Calculated properties

Formula; Symmetry; Case; Method; Result
PtTe; R-3m; wavelength: 633, thickness: 10; r2SCAN+rVV10; "color coordinate b* 6; C* 7; flat-surface solar absorptance 37 %; T_vis (daylight, 10 nm thick film) 23 %; hyperbolic window width ΔE 0.00 eV; reflectivity difference ΔR between polarisations at λ = 633 nm 6 points"
RaBaBi; I4/mmm; wavelength: 633, thickness: 10; r2SCAN+rVV10; "color coordinate b* 2; C* 3; flat-surface solar absorptance 65 %; T_vis (daylight, 10 nm thick film) 33 %; hyperbolic window width ΔE 0.18 eV; reflectivity difference ΔR between polarisations at λ = 633 nm 11 points"
In₂NbS₂; R3m; wavelength: 633, thickness: 10; r2SCAN; "color coordinate b* 7; C* 12; flat-surface solar absorptance 37 %; T_vis (daylight, 10 nm thick film) 40 %; hyperbolic window width ΔE 0.94 eV; reflectivity difference ΔR between polarisations at λ = 633 nm 29 points"
LiSn₂; P4/mmm; wavelength: 800, thickness: 10; PBEsol; "color coordinate b* 1; C* 1; flat-surface solar absorptance 15 %; T_vis (daylight, 10 nm thick film) 23 %; hyperbolic window width ΔE 0.00 eV; reflectivity difference ΔR between polarisations at λ = 800 nm 11 points"
Th3C2As; P-3m1; wavelength: 633, thickness: 10; PBEsol; "color coordinate b* 5; C* 5; flat-surface solar absorptance 55 %; T_vis (daylight, 10 nm thick film) 36 %; hyperbolic window width ΔE 0.22 eV; reflectivity difference ΔR between polarisations at λ = 633 nm 3 points"
Mg₂Ag₂In; R3m; wavelength: 300, thickness: 10; PBEsol; "color coordinate b* -3; C* 3; flat-surface solar absorptance 22 %; T_vis (daylight, 10 nm thick film) 14 %; hyperbolic window width ΔE 0.00 eV; reflectivity difference ΔR between polarisations at λ = 300 nm 2 points"
LiPtSb; F4̄3m; wavelength: 633, thickness: 10; PBEsol; "color coordinate b* 36; C* 36; flat-surface solar absorptance 26 %; T_vis (daylight, 10 nm thick film) 63 %; hyperbolic window width ΔE 0.00 eV; reflectivity difference ΔR between polarisations at λ = 633 nm 0 points"
Zr3ZnC; Pm-3m; wavelength: 633, thickness: 10; PBEsol; "color coordinate b* -5; C* 6; flat-surface solar absorptance 49 %; T_vis (daylight, 10 nm thick film) 20 %; hyperbolic window width ΔE 0.00 eV; reflectivity difference ΔR between polarisations at λ = 633 nm 0 points"
Ba₂Pt₄Sb₂S; P3̄m1; wavelength: 633, thickness: 10; PBEsol; "color coordinate b* 12; C* 12; flat-surface solar absorptance 50 %; T_vis (daylight, 10 nm thick film) 43 %; hyperbolic window width ΔE 0.23 eV; reflectivity difference ΔR between polarisations at λ = 633 nm 11 points"
Ca₂Mg₂Zn; I4/mmm; wavelength: 250, thickness: 10; PBEsol; "color coordinate b* 6; C* 6; flat-surface solar absorptance 25 %; T_vis (daylight, 10 nm thick film) 40 %; hyperbolic window width ΔE 0.00 eV; reflectivity difference ΔR between polarisations at λ = 250 nm 9 points"
Ba₃Ge₃H₂; C2/m; wavelength: 633, thickness: 10; r2SCAN+rVV10; "color coordinate b* -1; C* 2; flat-surface solar absorptance 66 %; daylight transmission through a film of thickness 10 nm 45 %; hyperbolic window width ΔE 0.57 eV"
CaMgIn; P6̄2m; wavelength: 300, thickness: 10; PBEsol; "color coordinate b* 1; C* 2; flat-surface solar absorptance 32 %; T_vis (daylight, 10 nm thick film) 25 %; hyperbolic window width ΔE 0.57 eV; reflectivity difference ΔR between polarisations at λ = 300 nm 2 points"
SrMg₂Ir₂; I4/mmm; wavelength: 633, thickness: 10; r2SCAN; "color coordinate b* -1; C* 1; flat-surface solar absorptance 46 %; T_vis (daylight, 10 nm thick film) 18 %; hyperbolic window width ΔE 0.00 eV; reflectivity difference ΔR between polarisations at λ = 633 nm 1 points"
TiNb8C8; P-31m; wavelength: 633, thickness: 10; PBEsol; "color coordinate b* 11; C* 11; flat-surface solar absorptance 40 %; T_vis (daylight, 10 nm thick film) 27 %; hyperbolic window width ΔE 0.00 eV; reflectivity difference ΔR between polarisations at λ = 633 nm 1 points"
AcGaO; P2₁/m; wavelength: 1064, thickness: 10; r2SCAN; "color coordinate b* 2; C* 4; flat-surface solar absorptance 62 %; T_vis (daylight, 10 nm thick film) 39 %; hyperbolic window width ΔE 0.39 eV; reflectivity difference ΔR between polarisations at λ = 1064 nm 29 points"
Ta₂Si₂CN₄; P3̄m1; wavelength: 633, thickness: 10; r2SCAN; "color coordinate b* -7; C* 8; flat-surface solar absorptance 51 %; T_vis (daylight, 10 nm thick film) 67 %; hyperbolic window width ΔE 1.56 eV; reflectivity difference ΔR between polarisations at λ = 633 nm 8 points"
NaHg3; P63/mmc; wavelength: 800, thickness: 10; PBEsol; "color coordinate b* -4; C* 4; flat-surface solar absorptance 29 %; T_vis (daylight, 10 nm thick film) 18 %; hyperbolic window width ΔE 0.00 eV; reflectivity difference ΔR between polarisations at λ = 800 nm 12 points"
Li₁₅Cu₈Si₆; P3̄; wavelength: 633, thickness: 10; r2SCAN; "color coordinate b* 18; C* 19; flat-surface solar absorptance 40 %; T_vis (daylight, 10 nm thick film) 37 %; hyperbolic window width ΔE 0.00 eV; reflectivity difference ΔR between polarisations at λ = 633 nm 7 points"
Li₂BaBi₂; I4/mmm; wavelength: 633, thickness: 10; r2SCAN; "color coordinate b* -21; C* 25; flat-surface solar absorptance 49 %; daylight transmission through a film of thickness 10 nm 75 %; hyperbolic window width ΔE 1.27 eV"
Sc3Cd3CN; P3m1; wavelength: 633, thickness: 10; PBEsol; "color coordinate b* -3; C* 3; flat-surface solar absorptance 36 %; T_vis (daylight, 10 nm thick film) 21 %; hyperbolic window width ΔE 0.40 eV; reflectivity difference ΔR between polarisations at λ = 633 nm 2 points"
V₂CrB₆; P6/mmm; wavelength: 633, thickness: 10; PBEsol; "color coordinate b* 5; C* 7; flat-surface solar absorptance 37 %; T_vis (daylight, 10 nm thick film) 29 %; hyperbolic window width ΔE 0.00 eV; reflectivity difference ΔR between polarisations at λ = 633 nm 12 points"
PdTe₃Se₂; P3̄m1; wavelength: 633, thickness: 10; r2SCAN; "color coordinate b* 2; C* 2; flat-surface solar absorptance 24 %; T_vis (daylight, 10 nm thick film) 15 %; hyperbolic window width ΔE 0.00 eV; reflectivity difference ΔR between polarisations at λ = 633 nm 2 points"
Sc₂Cd₆SnC; R3̄m; wavelength: 600, thickness: 10; PBEsol; "color coordinate b* 2; C* 2; flat-surface solar absorptance 17 %; T_vis (daylight, 10 nm thick film) 19 %; hyperbolic window width ΔE 0.00 eV; reflectivity difference ΔR between polarisations at λ = 600 nm 3 points"
Pd₂Ga; Pnma; wavelength: 633, thickness: 10; r2SCAN; "color coordinate b* 7; C* 7; flat-surface solar absorptance 37 %; T_vis (daylight, 10 nm thick film) 26 %; hyperbolic window width ΔE 0.00 eV; reflectivity difference ΔR between polarisations at λ = 633 nm 5 points"
KTe₃; Cmcm; wavelength: 633, thickness: 10; PBE; "color coordinate b* 0.00; C* 0.00; flat-surface solar absorptance 31 %; T_vis (daylight, 10 nm thick film) 77 %; hyperbolic window width ΔE 3.29 eV; reflectivity difference ΔR between polarisations at λ = 633 nm 84 points"
NaCd₃Sn; I4/mmm; wavelength: 1550, thickness: 10; r2SCAN; "color coordinate b* -2; C* 2; flat-surface solar absorptance 34 %; T_vis (daylight, 10 nm thick film) 15 %; hyperbolic window width ΔE 0.00 eV; reflectivity difference ΔR between polarisations at λ = 1550 nm 18 points"
WNi₄P₁₆; C2/c; wavelength: 633, thickness: 10; r2SCAN; "color coordinate b* -1; C* 1; flat-surface solar absorptance 50 %; T_vis (daylight, 10 nm thick film) 21 %; hyperbolic window width ΔE 0.00 eV; reflectivity difference ΔR between polarisations at λ = 633 nm 6 points"
LiGaAl; Cmmm; wavelength: 250, thickness: 10; PBEsol; "color coordinate b* -1; C* 2; flat-surface solar absorptance 21 %; T_vis (daylight, 10 nm thick film) 13 %; hyperbolic window width ΔE 0.00 eV; reflectivity difference ΔR between polarisations at λ = 250 nm 8 points"
Li₂MgCd₂Ga; Pmma; wavelength: 250, thickness: 10; PBEsol; "color coordinate b* 1; C* 1; flat-surface solar absorptance 20 %; T_vis (daylight, 10 nm thick film) 22 %; hyperbolic window width ΔE 0.00 eV; reflectivity difference ΔR between polarisations at λ = 250 nm 3 points"
ScTc₃C; Pm3̄m; wavelength: 633, thickness: 10; PBEsol; "color coordinate b* -10; C* 10; flat-surface solar absorptance 42 %; T_vis (daylight, 10 nm thick film) 22 %; hyperbolic window width ΔE 0.00 eV; reflectivity difference ΔR between polarisations at λ = 633 nm 0 points"
CoTeSeBr2; Pm; wavelength: 1064, thickness: 10; r2SCAN+rVV10; "color coordinate b* 14; C* 15; flat-surface solar absorptance 59 %; T_vis (daylight, 10 nm thick film) 51 %; hyperbolic window width ΔE 1.21 eV; reflectivity difference ΔR between polarisations at λ = 1064 nm 56 points"
LiTiNi2; Fm-3m; wavelength: 295, thickness: 10; r2SCAN; "color coordinate b* -6; C* 7; flat-surface solar absorptance 40 %; T_vis (daylight, 10 nm thick film) 23 %; hyperbolic window width ΔE 0.00 eV; reflectivity difference ΔR between polarisations at λ = 295 nm 0 points"